DFT results

r²SCAN ΔSCF on r²SCAN+rVV10 geometries gives a surface Al atom (bonded to 5 O; 1.5 Å below the adsorbate-free surface's top heavy atom; one of 2 alike) beside reacted WCl6 (split into Cl5OW (with O from the slab, on Al) and Cl (on Al)) on bare, unpassivated (0001) surface of the α polymorph of Al2O3 (adsorbate coverage of 0.73 per nm²) (remark: its lab check passed, but had no case like this; other products may be lower) an Al 2p3/2 chemical shift referenced to the substrate's own Al 2p3/2 line of -0.02 eV, an initial-state contribution to the Al 2p3/2 core-level shift relative to the substrate peak of -0.11 eV and a final-state term of ΔEB(Al 2p3/2) relative to the substrate peak of 0.09 eV.